Computed values

atomic O adsorbed on Ir(111) precovered with 1.9 (MeCp) per nm² (simulation cell of 1.61 nm² in the surface plane) was studied in rev-vdW-DF2, where its nearest surface Ir distance from adsorbate O equals 2.07 Å.